formula & symmetry & case & functional & RPBE energy relative to the lower-energy structure reported for its trial [meV/atom] \\
\hline
orthorhombic NiBaSi & Pnma & compare: structure & RPBE against the same structure & 8 \\
monoclinic Al2CaO4 & P21/m & compare: structure & RPBE against the same structure & -7 \\